First-principles data

Task: estimate the r2SCAN+D3(BJ) result for VCu<sub>2</sub>Cl<sub>6</sub> (space group R3).
Answer: density 3.439 g/cm³, mean distance to the nearest neighbour 2.216 Å, lattice constant a 6.175 Å, lattice constant c 17.14 Å and mean distance from the V site to its 6 nearest neighbours 2.349 Å

Q: What does r²SCAN give for GaHgF<sub>5</sub> (space group Immm)?
A: The density is 5.884 g/cm³, the mean distance to the nearest neighbour is 1.930 Å, the lattice constant a is 3.844 Å, the lattice constant b is 6.617 Å, the lattice constant c is 8.106 Å and the mean distance from the Hg site to its 2 nearest neighbours is 2.183 Å.

Task: estimate the r²SCAN result for Ti<sub>3</sub>Sc<sub>2</sub>N<sub>4</sub> (space group P-3m1).
Answer: density 4.736 g/cm³, mean distance to the nearest neighbour 2.140 Å, lattice constant a 3.070 Å, lattice constant c 12.44 Å and mean distance from the Ti site to its first shell of neighbours 2.117 Å

Q: What does GGA-PBEsol give for Fe<sub>2</sub>Pu (space group P6<sub>3</sub>/mmc) (remark: doubtful: the cells may be in different spin or electronic states, so their differences needn't come from the stated change)?
A: The density is 15.47 g/cm³, the mean distance to the nearest neighbour is 2.332 Å, the lattice constant a is 4.964 Å, the lattice constant c is 7.157 Å and the mean distance from the Fe site to its 6 nearest neighbours is 2.394 Å.
As measured, Fe2Pu (Cu2Mg type, Fd-3m) has a density of 12.53 g/cm³ (Pu-rich, X-ray).